Calculated properties

Q: What does DFT-PBEsol give for PrN2 [Fm-3m, no. 225] (at 6 GPa)?
A: The lattice constant a is 5.637 Å, the volumetric mass density is 6.263 g cm⁻³ and the mean distance to the closest neighbouring atom is 2.441 Å.